* PdB (No. 10): r2SCAN meta-GGA ρ 8.64 g/cm³, formation energy with respect to competing phases 130 meV/atom, cohesive energy 5.22 eV per atom, Fermi-level density of states 0.15 per eV per atom